DFT results

PBEsol gives Zr3Mo3GaSn in R3 (+1.5% uniaxial strain along [1-100]) an average DOS within approximately ±0.2 eV of the Fermi level of 1.072 states/eV per atom, a strain energy of 0.862 meV atom⁻¹ and a uniaxial tensile stress (negative in compression) of 1.765 GPa.